Simulation summary

| crystal | system | method | remark | result |
|---|---|---|---|---|
| Mo2/Si0.5Ge0.5(100)-(2×1):H (one H per surface dimer atom) | lowest energy found, reactions with the surface allowed | rev-vdW-DF2 | the same calculation in r2SCAN+rVV10 missed its lab check; an atom lies within the surface; includes the cost of raising sunken adatoms to the surface; it reacts with the surface, and a lower structure may well be missing | −E_form per atom of the adsorbed cluster, relative to isolated adatoms (positive = stable) 1.17 eV |
| cluster of 2 Cu atoms on the clean β-Si3N4(0001) surface | lowest-energy geometry found, no chemical reaction with the support | PBEsol | the same calculation in r2SCAN+rVV10 missed its lab check; the surface is metastable, as it has a lower form | −E_form per atom of the adsorbed cluster, relative to isolated adatoms (positive = stable) 0.11 eV; adatom detachment energy (one atom, final state an isolated adatom) 0.23 eV; ΔE per atom relative to bulk metal 0.36 eV; average binding energy per atom of the supported cluster, free-atom reference (positive = bound) 3.72 eV |
| ruthenium cluster (n = 6) on a bare TiN(100) substrate | lowest-energy geometry found, no chemical reaction with the support | r2SCAN+rVV10 | this method missed its lab check | −E_form per atom of the adsorbed cluster, relative to isolated adatoms (positive = stable) 1.18 eV; adatom detachment energy (one atom, final state an isolated adatom) 1.25 eV; ΔE per atom relative to bulk metal 1.84 eV; average binding energy per atom of the supported cluster, free-atom reference (positive = bound) 4.83 eV; energy to split into supported clusters of 4 and 2 atoms 2.35 eV; energy to split into supported clusters of 3 and 3 atoms 2.58 eV |
| Ta2 cluster on H-terminated Si(111) (one H per top Si atom) | lowest energy found, reactions with the surface allowed | HSE06+D3(BJ)//r2SCAN+rVV10 | the same calculation in r2SCAN+rVV10 missed its lab check; it reacts with the surface, and a lower structure may well be missing | −E_form per atom of the adsorbed cluster, relative to isolated adatoms (positive = stable) 0.80 eV; average binding energy per atom of the supported cluster, free-atom reference (positive = bound) 5.44 eV |
| Pd_6/ML-MoS2 (ML = monolayer) | lowest-energy geometry found, no chemical reaction with the support | HSE06+D3(BJ)//r2SCAN+rVV10 | the same calculation in r2SCAN+rVV10 missed its lab check | −E_form per atom of the adsorbed cluster, relative to isolated adatoms (positive = stable) 0.23 eV; average binding energy per atom of the supported cluster, free-atom reference (positive = bound) 2.50 eV; energy to split into supported clusters of 4 and 2 atoms 0.53 eV |
| a 4-atom Ti cluster on bare α-Al2O3(0001) | lowest form found, unreacted with the surface | PBEsol | the same calculation in r2SCAN+rVV10 missed its lab check; the flat form isn't level | −E_form per atom of the adsorbed cluster, relative to isolated adatoms (positive = stable) 0.99 eV; adatom detachment energy (one atom, final state an isolated adatom) 1.43 eV; ΔE per atom relative to bulk metal 1.22 eV; average binding energy per atom of the supported cluster, free-atom reference (positive = bound) 4.61 eV; energy to split into supported clusters of 2 and 2 atoms 1.34 eV |
| 6-atom copper cluster supported on the bare (10-10) surface of wurtzite ZnO | lowest-energy geometry found, no chemical reaction with the support | r2SCAN+rVV10 | this method missed its lab check | −E_form per atom of the adsorbed cluster, relative to isolated adatoms (positive = stable) 0.96 eV; adatom detachment energy (one atom, final state an isolated adatom) 1.37 eV; ΔE per atom relative to bulk metal 1.07 eV; average binding energy per atom of the supported cluster, free-atom reference (positive = bound) 3.06 eV; energy to split into supported clusters of 4 and 2 atoms 1.40 eV; energy to split into supported clusters of 3 and 3 atoms 1.46 eV |
| Cu(111)-supported Ni3 cluster | lowest-energy geometry found, no chemical reaction with the support | RPBE | the same calculation in r2SCAN+rVV10 missed its lab check | −E_form per atom of the adsorbed cluster, relative to isolated adatoms (positive = stable) 0.49 eV; adatom detachment energy (one atom, final state an isolated adatom) 0.96 eV; ΔE per atom relative to bulk metal 1.06 eV; average binding energy per atom of the supported cluster, free-atom reference (positive = bound) 3.08 eV |